Calculations on a two-dimensional crystal of indium monosulfide (InS) (-1.6% uniaxial strain in its plane, at right angles to a shortest lattice vector) with PBE yield an electron effective mass m* of 0.25 m₀.
Calculations on BaZnVO4 in I4mm (at 10 GPa) with LDA yield a density of states within about 0.2 eV of the Fermi energy of 0.387 states/eV per atom.